Calculated properties

With r²SCAN, we obtain for an O atom (neighbours In at 2.10 Å (which has 5 O), In at 2.12 Å (5 O), In at 2.18 Å (6 O), In at 2.54 Å (6 O)) in amorphous In-Zn oxide (In:Zn = 5:1) (defect-free, quenched sample 4) (remark: not checked against measurements; a learned potential made the glass) an initial-state oxygen 1s core-electron binding energy minus its mean value in the film without defects of -0.22 eV. With ωB97M-V/SMD//B3LYP-D4, we obtain for Ge-Si bond breaking by NH₂O⁻(aq) in SiGe modeled as a GeH(SiH₃)(OH)-SiH₃ cluster (reactants plus 3 explicit H2O, etchant conc. 1 M, direct non-adduct route) (remark: this method missed its lab check; the change with temperature is unreliable; ωB97M-V's barriers for Ge and SiGe are far above those from measured etch rates) a ΔG‡(80 °C, largest rise from reactants or any earlier minimum) of 91.7 kJ mol⁻¹ and a log10(k_Eyring/s⁻¹) per bond at 80 °C with 1 mol/L etchant of -0.7. Calculations on ligand dissociation (Al(CH₃CH(CH₂)CH₃)3Cl* → Al(CH₃CH(CH₂)CH₃)2Cl* + CH₃CH(CH₂)CH₃*) on the Al termination of Ni₂Al₃(101̄1) with harmonic transition-state theory on optB88-vdW//rev-vdW-DF2 (remark: the same calculation in rev-vdW-DF2 missed its lab check on barriers; an earlier saddle may be higher) yield a log10 of the forward rate coefficient in s⁻¹ at 200 °C of 8.1, a log10 of the forward rate coefficient in s⁻¹ at 300 °C of 9.1, a log10 of the forward rate coefficient in s⁻¹ at 400 °C of 9.7 and a log10 of the reverse rate coefficient in s⁻¹ per surface site at 300 °C, for unit coverages of the reacting species of 0.6. With rev-vdW-DF2, we obtain for MoO₂Br₂* → MoO₂Br* + Br* on Mo(321) already carrying 10.8 × 10¹⁴ H adatoms/cm² (1.11 nm² surface supercell) (remark: this method missed its lab check on clean surfaces' barriers; it may split as it lands; a ligand has nearly left the adsorbed molecule; the layer rearranges into a higher form than its reference, and a lower one may exist) an ETS − EIS, with the adsorbed reactant as initial state of 0.15 eV. With PW6B95-D3(BJ)//ωB97X-D3(BJ), we obtain for oxygen atom transfer between Ir(CH₂CHCH₂)(CO)₂ and N₂O to give IrO(CH₂CHCH₂)(CO)₂ and N₂ in the gas phase (remark: the same calculation in ωB97M-V missed its lab check on transition metals' reaction enthalpies) an enthalpy of reaction at 298 K of -32.2 kJ mol⁻¹. Calculations on the reaction O-H* + HfCp(NMe2)3 → O-Hf(C5H5)(NMe2)2* + HNMe2 (first ligand exchange) on hydroxylated hexagonal La2O3(0001), with 10.0 OH per nm² (1.20 nm² surface cell) with r2SCAN+rVV10 yield a highest occupied orbital energy E_HOMO of the unreacted slab (vacuum level at zero) of -4.62 eV, a slab ε_LUMO referenced to the vacuum level (before reaction) of -0.86 eV and a surface-normal dipole of the simulation cell at the TS minus that of the surface before reaction (positive outwards) of -0.35 e Å. With LAK on r2SCAN geometries, we obtain for an O atom (bonded to 2 In and 1 Zn; 3.46 Å from the defect) at interstitial H (charge -1; as a hydroxyl; nearest metals In at 2.5 Å, Zn at 2.5 Å, Zn at 2.6 Å, Zn at 2.6 Å and Zn at 2.7 Å) in amorphous In-Zn mixed oxide with a molar In-to-Zn ratio of 1:3 (remark: such values missed their lab check; a learned potential made the glass; it may ionize in a larger cell; metals trap two of the electrons, and in HSE06 such forms are almost never as stable as charge +1; includes a lasting rearrangement of the glass) a NQCC C_Q for ¹⁷O of 4.30 MHz. Calculations on an N atom (bonded to 2 C and Hf, and to Ge of the surface; one of 2 alike) of intact adsorbed Hf(NMe2)4 on bare Ge(100), with buckled dimers (p(2×2)) (coverage 0.78 per nm²) with PBEsol ΔSCF on r2SCAN+rVV10 geometries (remark: not checked against measurements) yield a N 1s core-level shift with respect to N bound to 2 C and Hf in gas-phase Hf(NMe2)4 of 0.69 eV. With HSE06 ΔSCF on r2SCAN geometries, we obtain for a Ga atom (neighbours O at 1.93, 1.96, 2.04 and 2.08 Å; H at 1.57 Å; nearest metal Ga at 2.98 Å; 1.57 Å from the defect) at an O vacancy holding two H (charge +2; as one H on metal and a hydroxyl; the missing O was bonded to 3 Ga; nearest metals Ga at 1.8 Å, Ga at 2.3 Å, Ga at 2.7 Å, Ga at 3.0 Å and Ga at 3.0 Å) in amorphous In-Ga mixed oxide with a molar In-to-Ga ratio of 1:2 (remark: not checked against measurements; a learned potential made the glass; without the cell's charged background, about 0.2 eV higher per unit of positive charge) a core-electron binding energy shift ΔCEBE of Ga 2p from the Ga mean in the defect-free film of 0.33 eV. Calculations on an O atom (bonded to 1 In, 2 Ga and 1 Zn at 1.88 to 2.25 Å) in amorphous In-Ga-Zn oxide (In:Ga:Zn = 3:2:1) (defect-free, quenched sample 5) with r2SCAN with semicore states (remark: such values missed their lab check; a learned potential made the glass) yield a NQCC C_Q for ¹⁷O of 3.72 MHz. With r2SCAN with half a core hole, we obtain for an O atom (of a hydroxyl; neighbours In at 2.15 Å (which has 6 O), In at 2.16 Å (6 O); H at 0.969 Å; 0.97 Å from the defect) at interstitial H (charge +1; as a hydroxyl; nearest metals In at 2.5 Å, In at 2.6 Å, In at 2.8 Å, Ga at 2.9 Å and In at 3.0 Å) in amorphous In-Ga mixed oxide with a molar In-to-Ga ratio of 2:1 (remark: such values missed their lab check; a learned potential made the glass; includes a lasting rearrangement of the glass) an O K-edge XAS onset shift vs. the same atom in the defect-free structure of 1.43 eV and an O K-edge XAS spectral centroid relative to that of the same atom in the absence of the defect of 0.75 eV. Calculations on a shorted capacitor of polar (Pca21) ZrO2 (001) between Ti-ended TiN(111) electrodes (8 cation planes thick, rock-salt TiN strained to fit the film, abrupt single-domain model, polarization counted from cubic fluorite, with 1 O added for each outermost cation at its top interface, at the top electrode) with RPBE on r2SCAN+rVV10 geometries (remark: the same calculation in r2SCAN+rVV10 missed its lab check; includes any change in the interface's bonding) yield a change in electron Schottky barrier height on polarization reversal (P away from minus toward the electrode) of 0.12 eV.